First-principles data

compound, method, remark, result, experiment
ScP on GaAs(110), r2SCAN with HSE06 band edges, this method failed its lab check, electron barrier 0.72 eV; hole barrier 0.50 eV, -
tetragonal Nb₄O₅(100)/cubic GaP(110) interface, r2SCAN+rVV10 with HSE06 band edges, this method failed a lab check: a barrier's change between two metals on one substrate, electron barrier 1.14 eV; hole barrier 1.07 eV, -
MoSi₂/Ge(110) metal-semiconductor junction, r2SCAN with HSE06 band edges, -, electron barrier 0.55 eV; hole barrier 0.10 eV, -
Pt(111)/TiO₂(101) (anatase structure) stack, r2SCAN+rVV10 with HSE06 band edges, -, electron barrier 0.59 eV, "Pt on TiO2: Schottky barrier for electrons = 0.7 eV (film, nanostructure, Pt/TiO2 nanodiode in reaction gas, current-voltage)"
amorphous AlYO3 on GaN, r2SCAN with hybrid band edges, a learned potential made the glass; this method failed a lab check: barrier for electrons, electron barrier 1.884 eV, -
Cu(111)/In₂O₃(112̄0) (corundum structure) stack, r2SCAN+rVV10 with HSE06 band edges, -, electron barrier -0.46 eV, -
"HfSi2 on Si(110), with segregated C", r2SCAN with HSE06 band edges, this method failed its lab check, electron barrier 0.55 eV; hole barrier 0.57 eV, -
cubic TiRu(100)/tetragonal PbF₄(001) interface, r2SCAN+rVV10 with HSE06 band edges, this method failed a lab check: a barrier's change between two metals on one substrate, electron barrier 0.00 eV; hole barrier 3.75 eV, -
TiPt₃/Si(110) metal-semiconductor junction, r2SCAN with HSE06 band edges, this method failed its lab check, electron barrier 0.73 eV; hole barrier 0.39 eV, -
a-TiO₁.₄₅N₀.₃₆/1L-MoSe₂ gate stack, r2SCAN with hybrid band edges, a learned potential made the glass; this method failed its lab check, electron barrier -0.059 eV; hole barrier 1.697 eV, -
Ga(010) on ZrSiO4(101) (zircon structure), r2SCAN+rVV10 with HSE06 band edges, -, electron barrier 2.52 eV, -
MoSi₂(110)/1L-SnO, r2SCAN+rVV10 with HSE06 band edges, "the sheet didn't stay whole; this method failed a lab check: a barrier's change between two contacts, against spectra", electron barrier 1.645 eV; hole barrier 2.344 eV, -